DFT results

Within r2SCAN+rVV10, one O2 molecule on free-standing graphene with a divacancy whose 4 rim atoms are replaced by N (in its physisorption well) (remark: the molecule can also react with the sheet) is found to have a distance of its centre of mass from the sheet's mid-plane of 2.67 Å, a lateral distance of its centre of mass from the defect's centre of 0.18 Å, an acute angle between the molecule's axis and the sheet's normal of 83 degrees, a Bader charge of the molecule of -0.02 e, a shortest distance from the molecule's O to the sheet's N of 3.06 Å and a shortest distance from the molecule's O to the sheet's C of 3.25 Å.